First-principles data

| compound | space group | case | theory | result |
|---|---|---|---|---|
| CdZn3O4 | R3m | - | Hartree-Fock | V/N 13 Å³ per atom |
| TlScF6 | R-3 | at 20 gigapascals | HISS | V/N 11 Å³ per atom |
| ScZr4Cu | P4/mmm | - | GGA-PBEsol | density of states N(E) averaged over approximately E_F ± 0.2 eV 1.176 states/eV per atom; polarization-averaged intraband plasma energy 3.197 eV; ω_p (basal plane) 3.608 eV; Drude plasma energy ħω_p along the c axis 2.152 eV; ρ × λ (directional average) 14.54 10⁻¹⁶ Ω m²; resistivity–mean free path product in the basal plane 11.57 10⁻¹⁶ Ω m² |
| NiSiO3 | R-3 | -1.5% uniaxial deformation along [0001] | r²SCAN | V/N 9 Å³ per atom |
| SrYAu2Cu2 | P-3m1 | - | GGA-PBEsol | resistivity–mean free path product in the basal plane 10.60 10⁻¹⁶ Ω m²; c-axis resistivity scaling figure of merit (ρ_0λ) 19.27 10⁻¹⁶ Ω m²; isotropic Poisson ratio (VRH) 0.370; speed of sound (longitudinal, polycrystalline) 3.260 km s⁻¹; polycrystalline transverse sound velocity 1.482 km s⁻¹; Debye temperature from elastic constants 179.3 K |
| CaScCu2Pb2 | P-3m1 | +0.5% isotropic strain within the (0001) plane | HSE | V/N 23 Å³ per atom |
| Y2ZnAl3 | P6_3/mmc | - | PET-OMAD-S (machine-learned potential) | minimum optical phonon frequency ω_min at the Γ point (imaginary modes negative) 93.45 1/cm |
| BeCd4S5 | I-4 | at 2 gigapascals | B3LYP | calculated band gap 3.0 eV |